crystal  symmetry  case  functional  remark  result
La2Pd2Bi  P4/mbm  neutral La vacancy, 30-atom cell  mBEEF  -  density of states within about 0.4 eV of the Fermi level 0.581 states/eV per atom
CoNb3  Pm-3n  -  r2SCAN meta-GGA  -  Poisson's ratio (Hill average) 0.308; longitudinal speed of sound in a polycrystal 6.085 km/s; transverse speed of sound in a polycrystal 3.204 km/s; elastic Debye temperature 422.1 K
Hf5N4  R-3m  -  r2SCAN meta-GGA  -  volume 12.9 Å³/atom
NiZrMg14  P-6m2  V_Mg⁰ center (next to 12 Mg), 32-atom simulation cell, with respect to the elemental phases  HSE06 hybrid DFT  doubtful: it includes the strain energy of another functional's geometry  formation energy 0.75 eV
AgCuAu2Sn2  Cmme  (110) surface, 10.6 Å film  r²SCAN+SOC  -  calculated band gap 0.00 eV
ordered In0.8Al0.2P0.2Sb0.8  Imm2  -  HSE06 hybrid DFT  -  volume 31.6 Å³/atom
Cd3BeS4  I-42m  Hg_Cd center (site 2 of 2), substituted fraction x = 1/12  HSE06 hybrid DFT  -  calculated widest gap near the Fermi level 2.553 eV; calculated gap between filled and empty levels 2.553 eV
ordered InAs0.4Sb0.6  Imm2  -  MACE-MPA-0 (machine-learned potential)  -  shear modulus (Hill average) 17.82 GPa; Young's modulus (Hill average) 47.04 GPa; Poisson's ratio (Hill average) 0.320; Vickers hardness (empirical estimate) 2.691 GPa; longitudinal speed of sound in a polycrystal 3.529 km/s; transverse speed of sound in a polycrystal 1.817 km/s
CsBr2  I4/mmm  (110) surface plane, t_film = 10.3 Å  HSE06 hybrid DFT  -  calculated smallest direct gap 3.212 eV
ScLa4  -  thin (110)-oriented layer, roughly 8 Å in thickness, a {100} face of the cubic parent, outermost lanthanum substituted with gadolinium  HSE06 hybrid DFT  -  calculated band gap 0.00 eV
SnTiSrBaO6  F-43m  -  WC  -  volume 13.1 Å³/atom
PtIr2  -  thin (010)-oriented layer, thickness ~12 Å, Co replacing the outermost Ir atoms  HSE06 hybrid DFT  -  magnetic moment 0.69 μB/atom
Hg2MgSSe2  Cmc21  -  HSE06 hybrid DFT  -  lattice constant a 12.76 Å; lattice constant b 7.342 Å; lattice constant c 6.941 Å; density 6.288 g/cm³; mean distance to the nearest neighbour 2.538 Å; shortest distance between two atoms 2.451 Å
AlIr2W  P4/mmm  (110) surface plane, t_film = 8.0 Å  r2SCAN meta-GGA  -  work function 4.87 eV
ZnO  I4cm  (110) surface plane, t_film = 13.5 Å  r²SCAN-L  doubtful: it includes the strain energy of another functional's geometry  surface energy 1.01 J/m2
NiSiO3  C2/c  (001) surface plane, t_film = 9.7 Å  DFT (PBEsol)  -  largest spin moment on one atom 1.592 μB
Si4CGe3  Pmm2  -  HSE06 hybrid DFT  -  density of states within about 0.4 eV of the Fermi level 0.030 states/eV per atom
Nb4SiC2P  P-6m2  Sn_Si center, substituted fraction x = 1/4  r2SCAN meta-GGA  -  substitution energy 1.08 eV
ordered Sr0.5Ca0.5AgO2  P-1  -  HSE06 hybrid DFT  -  electron effective mass 0.47 m_e
NiRb3O2  P41212  V_Rb⁰ center (12-fold site), 24-atom simulation cell, with respect to the elemental phases  HSE06 hybrid DFT  doubtful: it includes the strain energy of another functional's geometry  formation energy 0.69 eV
Cr9Ru4  R-3m  Co substituting for Ru (16-fold site), 1 in 16  r2SCAN meta-GGA  -  density of states within about 0.4 eV of the Fermi level 0.989 states/eV per atom
Ni6CoFe3  P21/m  -  r2SCAN meta-GGA  -  density of states within about 0.4 eV of the Fermi level 0.648 states/eV per atom; spin polarisation near the Fermi level -58.55 %; largest spin moment on one atom 3.115 μB
RhCoP  P4/nmm  -  PET-OMat-S (machine-learned potential)  -  shear modulus (Hill average) 92.57 GPa; Young's modulus (Hill average) 244.1 GPa; elastic constant C11 316.5 GPa; elastic constant C12 153.3 GPa; elastic constant C13 161.1 GPa; elastic constant C33 463.3 GPa
Co4Ir3  P-1  (010) surface plane, t_film = 10.4 Å  DFT (PBEsol)  -  mean distance to the nearest neighbour 2.469 Å; distance between the film's outermost nuclei 9.351 Å; shortest distance between two atoms 2.389 Å
CoIr2V  P4/mmm  -  HISS  -  density of states within about 0.4 eV of the Fermi level 0.337 states/eV per atom
ordered Zr0.75Ti0.25N  I4/mmm  -  r²SCAN+rVV10  -  density of states within about 0.4 eV of the Fermi level 0.393 states/eV per atom
Ti4TaCo5  P4/mmm  (110) surface, 8.2 Å film  r2SCAN meta-GGA  doubtful  work function 4.23 eV
SbTeCl  P3m1  sheet, 1 layer  r²SCAN+D3(BJ)  doubtful  electron affinity 5.06 eV
ZrHf6C3N4  C2/m  V_C⁰ center (site 1 of 2), supercell size: 42 atoms  r2SCAN meta-GGA  -  density of states within about 0.4 eV of the Fermi level 0.221 states/eV per atom
chalcopyrite CdSiAs2  -  Pd_Cd center, substituted fraction x = 1/10  r2SCAN meta-GGA  -  calculated gap between filled and empty levels 0.399 eV
NbWMoSe6  Cm  Bi substituting for Se (site 3 of 6), 1 in 18  mBEEF  -  density of states within about 0.4 eV of the Fermi level 0.351 states/eV per atom
Zn2Ca3As4  C2/m  (010) surface plane, t_film = 8.2 Å  r²SCAN+SOC  doubtful: it includes the strain energy of another functional's geometry  surface energy 0.89 J/m2